{"compound": "Si₂N₂O", "space_group": "Cmc2₁", "system": "neutral V_N, calculated in a cell of 30 atoms", "method": "r²SCAN", "calculated largest energy gap near the Fermi level [eV]": 1.749, "calculated energy gap between occupied and unoccupied states [eV]": 1.321}
{"compound": "VNbCO", "space_group": "R3m", "system": "(112̄0) face, thickness t = 4.6 Å", "method": "MACE-MPA-0 (machine-learned potential)", "surface formation energy [J/m^2]": 1.84}
{"compound": "W₃TaSi₈", "space_group": "Pmmm", "system": "neutral V_W (site 1 of 2), calculated in a cell of 24 atoms", "method": "GGA-PBE", "DOS within ~0.4 eV of EF [states/eV per atom]": 0.286}
{"compound": "GaTe", "system": "S_Te in a sheet, 1 in every 18 substituted", "method": "HSE", "calculated largest energy gap near the Fermi level [eV]": 2.320, "calculated energy gap between occupied and unoccupied states [eV]": 2.320}
{"compound": "GeSc₂S₄", "space_group": "I4̄m2", "system": "(100) face, thickness t = 5.2 Å", "method": "GGA-PBE", "conduction band minimum below the vacuum level [eV]": 3.95}
{"compound": "ZnHgSSe", "space_group": "R3m", "system": "(112̄0) face, thickness t = 6.1 Å", "method": "GGA-PBEsol", "surface formation energy [J/m^2]": 0.35}
{"compound": "ZrSeTe", "space_group": "R3m", "system": "sheet, 1 layer", "method": "PET-MAD-S 1.6 (machine-learned potential)", "remark": "doubtful: it includes the strain energy of another functional's geometry", "formation energy per atom [eV per atom]": -1.16}
{"compound": "MoSi₂C₃", "space_group": "P3m1", "system": "In_Si (site 4 of 4), with 25% indium", "method": "MS2", "DOS within ~0.4 eV of EF [states/eV per atom]": 0.349}
{"compound": "W2MoS4Se2", "space_group": "Cm", "system": "sheet, 1 layer", "method": "r2SCAN+rVV10", "remark": "doubtful: it includes the strain energy of another functional's geometry", "formation energy per atom [eV per atom]": -0.81}
{"compound": "ZrHf₂S₆", "space_group": "C2/m", "system": "two-dimensional structure, 1-layer", "method": "LDA", "harmonic mean of the directional hole effective masses [m_0]": 0.224}
{"compound": "ordered Ge₀.₅Si₀.₅C", "space_group": "P4̄m2", "system": "Ga_Ge, 1 in every 8 substituted", "method": "PET-OMat-S (machine-learned potential)", "substitutional energy [eV]": 0.78}
{"compound": "Na₂RbBO₃", "space_group": "Pmmn", "method": "MACE-MPA-0 (machine-learned potential)", "formation energy per atom [eV per atom]": -2.08}